r2SCAN run on Zr2HfS6 [P-3m1] (remark: without LO-TO splitting) finished: highest optical phonon frequency at Γ = 288 cm⁻¹
PBE run on antiperovskite Sc3InN, -1.5% biaxial strain in the (001) plane (remark: without LO-TO splitting) finished: highest optical phonon frequency at Γ = 494 cm⁻¹